## monoclinic Ba2SO (space group Cc)
SevenNet-l3i5 (machine-learned potential) results
energy relative to the Pnnm order: -11.47 meV/atom